Simulation summary

1. Cu5Au6Ga (P2/m): r2SCAN mean Bader basin volume V_Bader of Cu 11.1 Å³, mean Bader basin volume V_Bader of Au 18.5 Å³, mean Bader basin volume V_Bader of Ga 11.6 Å³